Computed values

| Compound | System | Method | Remark | Result | experimental value |
|---|---|---|---|---|---|
| LiYF4 (112) covered by Na (110) | - | r2SCAN+rVV10 with HSE06 band edges | - | ΦBn 2.07 eV | - |
| Ta-terminated ε-TaN-structured TaN (0001) covered by Fe (110) | - | r2SCAN+rVV10 | - | ideal work of separation 5.54 J m-2; interfacial work of adhesion (bounded above by 2γ of the metal) 5.54 J m-2; contact angle (CA) 18 °; interface distance d_int 2.03 Å | - |
| a-Al2O3 covered by crystalline HfTi, with 4.5 interfacial O atoms per nm² | - | r2SCAN with HSE06 band edges | a learned potential made the glass; doubtful | ΦBp 4.743 eV | - |
| a-Al2O3 covered by crystalline NbZrC2, with 4.5 interfacial O atoms per nm² | - | r²SCAN | a learned potential made the glass | vacuum WF of the gate electrode with the dielectric removed 4.677 eV | - |
| Y2In/Si (001) metal-semiconductor junction | - | r²SCAN | - | interface energy E_int -0.44 J m-2 | - |
| amorphous AlTaO4 on Ge | - | dielectric-dependent PBE0 | a learned potential made the glass; this method failed its lab check | calculated Eg,ins 6.361 eV | - |
| GdFeO3-type SrRuO3 (010)/cubic SrTiO3 (100) interface | - | r2SCAN+rVV10 | - | closest atomic contact across the interface 1.98 Å; interface dipole 2.50 eV | - |
| a-HfO2 covered by crystalline CuTa, with 4.5 interfacial O atoms per nm² | - | r²SCAN | a learned potential made the glass | vacuum WF of the gate electrode with the dielectric removed 5.066 eV; rigid work of separation 3.652 J m-2 | - |
| crystalline AlOs on amorphous Al2O3 with 7 O/nm² between them | - | r2SCAN with HSE06 band edges | a learned potential made the glass; doubtful | ΦBp 3.965 eV | - |
| R-3c TeO3(11-20) on P63mc KSnAs(10-10) | - | r2SCAN+rVV10 with HSE06 band edges | - | hole barrier from TeO3 into KSnAs -3.68 eV; electron barrier from KSnAs into TeO3 -1.40 eV | - |
| a-Al2O3 covered by crystalline Hf3TaC4, with 4.5 interfacial O atoms per nm² | - | r²SCAN | a learned potential made the glass; this method failed its lab check | eWF 3.707 eV | - |
| Fm-3m CeO2(110) on C2/m Zn2V2O7(021) | - | r2SCAN+rVV10 | - | ideal work of separation 1.14 J m-2; closest atomic contact across the interface 2.00 Å; interface dipole -2.88 eV | - |
| a-HfSiO4 covered by crystalline Ir3Ag, with 2 interfacial O atoms per nm² | - | r²SCAN | a learned potential made the glass | vacuum WF of the gate electrode with the dielectric removed 5.440 eV; rigid work of separation 0.946 J m-2 | - |
| triclinic CaGe2O5 (100) contacted by orthorhombic ScGe (010) | - | r2SCAN+rVV10 with HSE06 band edges | this method failed a lab check: a barrier's change between two metals on one substrate | ΦBn 0.35 eV; ΦBp 4.32 eV | - |
| tetragonal AgInS2 (110) on a tetragonal AgAlSe2 (110) substrate, coincidence cell 2 | - | HSE06 | not checked against measurements | hole barrier from AgInS2 into AgAlSe2 -0.08 eV; electron barrier from AgAlSe2 into AgInS2 -0.93 eV | - |
| corundum-structured Al2O3 (0001) covered by Os (0001) | - | r2SCAN+rVV10 | this method failed a lab check: a work of adhesion's change between two substrates | ideal work of separation 1.04 J m-2; interfacial work of adhesion (bounded above by 2γ of the metal) 1.04 J m-2; contact angle (CA) 136 ° | - |
| KBr (001) covered by RuAl (110) | - | r2SCAN+rVV10 | this method failed a lab check: a work of adhesion's change between two substrates | ideal work of separation 0.46 J m-2; interfacial work of adhesion (bounded above by 2γ of the metal) 0.46 J m-2; contact angle (CA) 146 ° | - |
| LiYF4 (112) covered by Ni (111) | - | r2SCAN+rVV10 | - | interface distance d_int 1.99 Å | - |
| crystalline Ir3Al on amorphous HfSiO4 | - | r2SCAN with HSE06 band edges | a learned potential made the glass; doubtful | ΦBp 3.897 eV | - |
| cubic Ge (110) on a hexagonal LiO (10-10) substrate | - | r2SCAN+rVV10 with HSE06 band edges | - | hole barrier from Ge into LiO 1.80 eV; electron barrier from LiO into Ge -1.89 eV | - |
| AlAs0.9375Sb0.0625/GaAs0.8125Sb0.1875 on GaAs(001) | - | HSE06+SOC | - | electron barrier from AlAs0.9375Sb0.0625 into GaAs0.8125Sb0.1875 -0.055 eV; hole barrier from AlAs0.9375Sb0.0625 into GaAs0.8125Sb0.1875 -0.734 eV; calculated bandgap of AlAs0.9375Sb0.0625 1.778 eV; calculated bandgap of GaAs0.8125Sb0.1875 0.989 eV | - |
| Ni dopant on the interfacial W site of the WSi2(110)/Si(111) contact | 1.95 x 10^14 cm^-2 | r²SCAN | another sort of site lies lower; a lone dopant may differ; an idealized interface; this method failed its lab check | Schottky barrier height for electrons 0.33 eV; Schottky barrier height for holes 0.45 eV | - |
| P63/mmc C(0001) on P6/mmm LaGa2(0001) | - | r2SCAN+rVV10 | - | ideal work of separation 1.90 J m-2; closest atomic contact across the interface 2.83 Å; V_CPD 0.91 eV | - |
| cubic CdTe (110) on a cubic GaAs (110) substrate | - | r2SCAN+rVV10 with HSE06 band edges | this method missed its lab check | hole barrier from CdTe into GaAs -0.45 eV; electron barrier from GaAs into CdTe -0.46 eV | the interface of GaAs with CdTe: valence band offset 0.1 eV (in size, average, CdTe(111) on GaAs(001), photoemission), conduction band offset 0.13 eV (GaAs's edge is the higher, (110) face, crystalline CdTe on cleaved GaAs(110), photoemission) |
| orthorhombic V2B3 (111)/rhombohedral Bi4Se3 (0001) interface | - | r2SCAN+rVV10 | - | ideal work of separation 1.05 J m-2; closest atomic contact across the interface 2.41 Å; V_CPD 0.41 eV | - |
| C49-TiSi2 on Si(110), with segregated Hf | - | r2SCAN with HSE06 band edges | this method failed its lab check | ΦBn 0.40 eV; ΦBp 0.72 eV | - |
| cubic TiW (100) [bcc (100)]/SiO2 (001) (P4_12_12) interface | - | r2SCAN+rVV10 | - | closest atomic contact across the interface 1.87 Å | - |
| trigonal SrSb2O6 (11-20)/monoclinic TiS3 (10-1) interface | - | r2SCAN+rVV10 | - | ideal work of separation 0.57 J m-2; closest atomic contact across the interface 1.83 Å; interface dipole -0.33 eV | - |
| Ba0.5Sr0.5HfO3/LaGa0.25Sc0.75O3 on Ba0.5Sr0.5HfO3(001) | - | a dielectric-dependent hybrid+SOC | this method failed a lab check: barrier for electrons | electron barrier from Ba0.5Sr0.5HfO3 into LaGa0.25Sc0.75O3 0.688 eV | - |
| TiSi2 (021) (Cmcm)/orthorhombic Pd3S (001) interface | - | r2SCAN+rVV10 | - | ideal work of separation 3.07 J m-2; closest atomic contact across the interface 2.26 Å; V_CPD 0.14 eV | - |
| film of a-P0.8Hf0.2O1.75N0.44 on 3C-SiC | - | dielectric-dependent PBE0 | a learned potential made the glass; this method failed its lab check | calculated Eg,ins 7.768 eV | - |
| hexagonal Hf2S (10-12)/monoclinic ScTaO4 (11-1) interface | - | r2SCAN+rVV10 | - | closest atomic contact across the interface 2.08 Å; interface dipole 0.34 eV | - |